First-principles data

| Formula | Symmetry | Case | Functional | Remark | Result |
|---|---|---|---|---|---|
| InGaZnO₄ in the amorphous state | - | O atom (bonded to 2 Ga and 1 Zn at 1.83 to 2.02 Å), defect-free, melt-quenched sample 4 | LAK on r2SCAN geometries | such values missed their lab check; a learned potential made the glass | C_Q (e²qQ/h) of ¹⁷O 5.69 MHz |
| periodic (001) heterostructure of rutile-structured TiO₂ and SiO₂ | - | 3 and 3 cation planes in turn, stress-free, space group Amm2, the ideal rutile cell's axes a ≤ b, single domain at 0 K and fixed strain | DFT-PBEsol | the same calculation in r2SCAN+rVV10 missed its lab check; the cell is polar, so this may be a frozen ferroelectric's response; undoped rutile TiO2 comes out much too soft | minimum principal static relative permittivity 22.6; middle eigenvalue of the static dielectric tensor 26.3; max. principal static k-value 56.5 |
| GaAs(110), with one OH on each top Ga and one H on each top As | - | etch step *Ga + *AsH + HF(g) + HF(g) → *Ga-F + *AsH-H + HF(g) (HF splitting its H-F bond over Ga and AsH, with a second HF as the proton's relay), periodic surface cell, 1.35 nm² in area | transition-state theory on RPBE//r2SCAN+rVV10 | not checked against measurements; the products lie above the transition state; the surface is metastable, as it has a lower form | log10 of the first-order rate constant in s⁻¹ for reaction of the adsorbed reactant at 25 °C -25.0; log10 of the first-order rate constant in s⁻¹ for reaction of the adsorbed reactant at 250 °C -8.6; log10 of the first-order rate constant in s⁻¹ for reaction of the adsorbed reactant at 600 °C 0.2 |
| polar Pca2₁ Hf₀.₅Zr₀.₅O₂ containing Sc on 6.25% of cation sites together with compensating O-site vacancies on 1.56% of O sites | - | on a (001) polar-phase template at +2% epitaxial strain, in its own energetically favored orientation, one Hf₁₅Zr₁₅Sc₂O₆₃ quasirandom configuration | r2SCAN+rVV10 | - | effective coordination number (ECN) of Sc 6.0; average bond distance of Sc to its bonded neighbors 2.145 Å; effective coordination number (ECN) of Hf 6.6; average bond distance of Hf to its bonded neighbors 2.137 Å; effective coordination number (ECN) of Zr 6.5; average bond distance of Zr to its bonded neighbors 2.149 Å |
| the gas-phase reaction CoCp2 → Co + [CH]1[CH][CH][CH]([CH]2[CH][CH][CH][CH]2)[CH]1 | - | - | CCSD(T)//PBE0-D3(BJ) | not checked against measurements; a large T1 diagnostic; a ground state's spin is unsure | 298 K enthalpy of reaction 465.8 kJ/mol |
| Na₃B₂₀ | Cmmm | r2SCAN-relaxed structure, c < a < b | PBEsol + Boltzmann transport with a constant mean free path | the same calculation in r2SCAN missed its lab check; a component's sign depends on the scattering that is assumed; so anisotropic that a polycrystal's value can lie far from the mean | low-field ordinary Hall constant at 295 K for a field applied along the a direction (positive if hole-like) 34.7 ×10⁻¹⁰ m³/C; 295 K ordinary Hall coeff. (low field, B along b, − for electrons, + for holes) 9.57 ×10⁻¹⁰ m³/C; R_H (ordinary, B → 0, B ∥ c, T = 295 K, negative if electron-like) -0.966 ×10⁻¹⁰ m³/C; ordinary ⟨R_H⟩ (295 K, B → 0, orientation average) 14.4 ×10⁻¹⁰ m³/C |
| bare AlN(10-10) | - | Al atom (in C2H6Al; bonded to 2 C, and to 2 N of the surface) of reacted AlMe3 (split into C2H6Al (on Al and N) and CH3 (on Al)), coverage 1.08 per nm² | HSE06 ΔSCF on r2SCAN+rVV10 geometries | its lab check passed, but had no case like this; its calibration, in a metal, may not carry over; other products may be lower | E_B(Al 2p3/2) (adsorbate-free surface E_vac = 0, calibrated to one experimental line) 78.49 eV |
| hydroxylated α-Al₂O₃(0001) surface with 15.3 bridging OH groups per nm² | - | C atom (bonded to 2 H, C and Zn; one of 2 alike) of intact adsorbed ZnEt2, surface coverage 0.73 nm⁻² | PBEsol ΔSCF on r2SCAN+rVV10 geometries | its lab check passed, but had no case like this | E_B(C 1s) (adsorbate-free surface E_vac = 0, calibrated to one experimental line) 288.03 eV |
| In₂O₃ in the amorphous state | - | In atom (bonded to 5 O; 2.61 Å from the defect) at interstitial H (charge +1; as a hydroxyl; nearest metals In at 2.6 Å, In at 2.6 Å, In at 2.8 Å, In at 2.8 Å and In at 3.5 Å) | DFT-r2SCAN | not checked against measurements; a learned potential made the glass; without the cell's charged background, about 0.2 eV higher per unit of positive charge; with the core hole its sign may differ | initial-state In 1s core-level shift (CLS) from the mean In binding energy in the defect-free film 0.47 eV; initial-state indium 1s core-electron binding energy minus that of the same atom without the defect 0.24 eV |
| bare TiN(100) | - | reaction MoCl5 → MoCl4* + Cl* at a full inhibitor layer of butyltrihydroxysilane (bound by Si(nBu)(OH)3 → SiC4H11O3* + ½ H2; 5.6 per nm²), 1.78 nm² cell, gas at 10 Pa | transition-state theory on rev-vdW-DF2//r2SCAN+rVV10 | not checked against measurements; a surface atom is drawn up, over an unknown barrier; from a constrained structure, not a true saddle; with estimated vibrations | log10 of the probability of reaction per gas-surface collision at 400 °C -43.6 |
| Nb grown pseudomorphically on Pd(100) | - | 2 monolayers | r2SCAN+rVV10 | the slab's magnetism may be an artefact | vacuum level relative to the Fermi level 4.79 eV; shortest distance between the first layer and substrate Pd atoms 2.80 Å; average Bader charge of the first-layer atoms 0.60 e; unsigned Hirshfeld spin moment per atom in the outermost layer 0.00 μB; surface-layer d-band centre with respect to the Fermi level 0.89 eV |
| hydroxylated m-ZrO₂(-111) with 4.5 bridging OH/nm² | - | reaction Ru(tmm)(CO)3 → Ru(tmm)(CO)2* + CO (Ru(tmm)(CO)3 = tricarbonyl(trimethylenemethane)ruthenium) at a full inhibitor layer of acetylacetone (enol) (bound by Hacac + OH* → C5H7O2* + H2O; 3.0 per nm²), less one molecule per cell,, A = 1.33 nm², P = 10 Pa | transition-state theory on HSE06-D3(BJ)//r2SCAN+rVV10 | not checked against measurements; a spectator ligand has slipped on or left its metal; the reference layer relaxed to a lower form; with estimated vibrations | Arrhenius activation energy for reaction from the adsorbed state (250 °C) 2.02 eV; log10 of the rate constant from the adsorbed state in s⁻¹ at 250 °C -6.6; log10 of the rate constant of the reverse reaction in s⁻¹ at 250 °C 9.2; log10 of the probability of reaction per gas-surface collision at 250 °C -18.8 |
| clean Si(001)-2×1 | - | reaction NH3(g) → NH2* + H* (dissociative adsorption) at the two atoms of one dimer (bare Ge and bare Ge), 2.36 nm² cell | HSE06-D3(BJ)//r2SCAN+rVV10 | not checked against measurements | energy of reaction, from isolated reactants to product -1.00 eV |
| interstitial H in amorphous In-Ga-O with an In/Ga atomic ratio of 1/2 | - | E_F at CBM, ½H₂ as reference state, 180-atom structure no. 8 | DFT-r2SCAN | a learned potential made the glass; the activation energy is too high, to judge by measurements | formation plus migration energy for long-range diffusion, from the lowest-energy site, charge state +1 0.47 eV |
| α-cristobalite SiO₂(101) surface with 2.4 OSi(CH3)3 and 2.4 OH groups per nm² | - | reacted N2O (turned into CH3N2O (with CH3 from the slab, on Si)), surface coverage 0.61 nm⁻² | r2SCAN on r2SCAN+rVV10 geometries | one of several forms of this termination; other products may be lower | adsorption-induced vacuum level shift ΔE_vac (relative to the surface without adsorbate) 0.16 eV |
| amorphous oxide of In and Ga in the atomic ratio 3:1 | - | O atom (bonded to 3 In; 2.85 Å from the defect) at interstitial H (charge -1; as H on metal; nearest metals In at 1.8 Å, In at 2.0 Å, Ga at 2.8 Å, In at 3.0 Å and Ga at 3.1 Å) | LAK on r2SCAN geometries | such values missed their lab check; a learned potential made the glass; usually not the lowest form at this charge | C_Q (e²qQ/h) of ¹⁷O 1.88 MHz |
| CH₃CH₂CH₂CH₃* dissociation to CH₃CH₂CH₂CH₂* + H* on the CoSi(100) surface exposing both Co and Si | - | - | optB88-vdW//rev-vdW-DF2 | the same calculation in rev-vdW-DF2 missed its lab check; the barrier may be too low, as DFT didn't follow the whole path | activation energy (E_a) relative to the adsorbed reactant state 0.85 eV; TS energy vs. gas-phase reactant 0.21 eV |
| HfSiO4 | I41/amd | F on O's site next to a vacancy of Hf, in its lowest form at each charge | DFT-HSE06 | not checked against measurements | lowest eigenvalue of the elastic dipole tensor in charge state -3, with the Fermi level at the VBM (positive for lattice expansion) 11.3 eV; elastic dipole P_mid (intermediate eigenvalue, positive for outward expansion of the crystal), charge -3, E_F = VBM 13.6 eV; largest elastic dipole eigenvalue at charge -3, Fermi energy at the valence-band maximum (positive if the lattice expands) 22.8 eV |
| ZrOsGe | P-62m | r2SCAN lattice parameters and atomic positions | LAK | - | areal ballistic conductance for transport normal to the (0001) plane 0.731 ×10¹⁵ S/m²; areal ballistic conductance for transport normal to the (10-10) plane 0.247 ×10¹⁵ S/m²; areal ballistic conductance for transport normal to the (11-20) plane 0.247 ×10¹⁵ S/m²; areal ballistic conductance for transport normal to the (10-11) plane 0.648 ×10¹⁵ S/m² |
| unsupported 4-cation-layer slab model of the rutile (P42/mnm) SnO₂ (100) surface | - | unpassivated | one-shot HSE06 on r2SCAN+rVV10 orbitals and geometries | not checked against measurements; a one-shot gap may be too wide; the k-mesh can miss a band edge | χ (mean of both faces) 6.03 eV; theoretical energy band gap (counting any surface states) 3.17 eV |
| gas-phase reaction CoCp(CO)2 + Si(OH)(NH2)3 → Co(OSi(NH2)3)(CO)2 + CpH | - | second reactant: a molecular model of a silanol on nitride; surface modeled: silicon nitride | r2SCAN-D4//ωB97X-D3(BJ) | not checked against measurements; another of the model's groups binds in the highest saddle, which may lie too low; part of the path wasn't followed, so the barrier may be higher | activation enthalpy at 298 K relative to the separated reactants on the singlet surface 113.9 kJ/mol |
| an isolated pair of neutral N and Hf atoms | - | lowest electronic state found, relative to the separate atoms | scalar-relativistic PBE0 | not checked against measurements; lacks spin-orbit coupling, which matters here | pair interaction energy at an interatomic distance of 0.8 Å 130.9 eV; pair interaction energy at an interatomic distance of 0.9 Å 73.59 eV; pair interaction energy at an interatomic distance of 1 Å 40.35 eV; pair interaction energy at an interatomic distance of 1.1 Å 21.03 eV; pair interaction energy at an interatomic distance of 1.2 Å 9.475 eV; pair interaction energy at an interatomic distance of 1.3 Å 2.449 eV |
| O_i defect in amorphous In-Ga-Zn oxide, cation ratio In:Ga:Zn = 5:1:3 | - | site-averaged | HSE06 (relaxed in HSE06) | a learned potential made the glass; not checked against measurements, and a related check on crystals missed | effective electron correlation energy (U) -0.59 eV |
| (Be, Si)-codoped w-AlN with Be on 4.17% and Si on 4.17% of cation sites | - | σ = 0, single SQS configuration, Al₄₄Be₂Si₂N₄₈ | DFT-HSE06 | not checked against measurements | unit-cell edge length a 3.088 Å; c lattice parameter 4.943 Å |